According to PBEsol, In1 N6 Sc2 Y3 (Cm) (+4.5% shear strain between [100] and [010]) has a directionally averaged hole effective mass (harmonic mean) of 0.660 mₑ, a total energy per atom referenced to zero strain of 8.730 meV/atom and a shear stress of 4.803 GPa.